Calculated properties

1. interstitial O near the interface of SiO2 on Si0.75Ge0.25(001) strained to Si, 3.7 Å into the amorphous SiO2 from interface 2, bonded to 1 O + 1 Si at charge 0, bonded to 2 Si at charge -2: HSE06 hybrid DFT (remark: one site in one model; shallow levels aren't counted; the defect moves or rebonds away from this site; its depth differs with its charge) equilibrium charge state with E_F = E_VBM of Si0.75Ge0.25 -1 e, thermodynamically stable charge state at E_F = E_CBM in Si0.75Ge0.25 -2 e
2. Co on Si's site near the interface of pseudomorphic Si0.75Ge0.25 on Si(001), 2.1 Å into the Si0.75Ge0.25 from interface 1, at a site bonded to 4 Si: HSE06 hybrid DFT (remark: one site in one model; shallow levels aren't counted) equilibrium charge state with E_F = E_VBM of Si0.75Ge0.25 0.00 e, thermodynamically stable charge state at E_F = E_CBM in Si0.75Ge0.25 -2 e